orthorhombic Ba₂N₃P(110) surface (space group No. 63), 5.5 Å film / PET-OMat-S (machine-learned potential) / surface energy: 0.69 J/m2
tetragonal CoP₂SrV(100) surface (space group No. 119), 7.6 Å film / WC (remark: doubtful: it includes the strain energy of another functional's geometry) / surface energy: 1.63 J/m2
sigma-Ni₂O₇P₂(010) surface, 9.8 Å film / CHGNet 0.3.0 (machine-learned potential) (remark: not the ground state) / surface energy: 0.35 J/m2
hexagonal Ga₂Mg(0001) surface (space group No. 194), 3.4 Å film / PET-OMAD-S (machine-learned potential) / surface energy: 1.40 J/m2
half-Heusler CoGeNb(110) surface, 6.0 Å film / DFT (PBEsol) / surface energy: 2.72 J/m2
orthorhombic CoFePt₂(110) surface (space group No. 47), 4.3 Å film / DFT (PBEsol) / surface energy: 2.03 J/m2
SrV2O6 (space group C2/m), (010) surface, 5.4 Å film / r²SCAN+D3(BJ) / surface energy: 0.76 J/m2
cubic IrNbTiV(110) surface (space group No. 216), 6.5 Å film / r²SCAN+SOC / surface energy: 2.62 J/m2
LiVF6 (space group C2/m), (010) surface, 10.8 Å film / DFT (PBEsol) / surface energy: 0.15 J/m2
tetragonal AgO₄PZn(100) surface (space group No. 82), 7.7 Å film / DFT (PBEsol) / surface energy: 0.55 J/m2
monoclinic FeIr₂(100) surface (space group No. 12), 4.7 Å film / MACE-MPA-0 (machine-learned potential) (remark: not the ground state) / surface energy: 2.80 J/m2
CdSnO3 (space group P21/m), (010) surface, 11.4 Å film / HSEsol (remark: doubtful: it includes the strain energy of another functional's geometry) / surface energy: 1.23 J/m2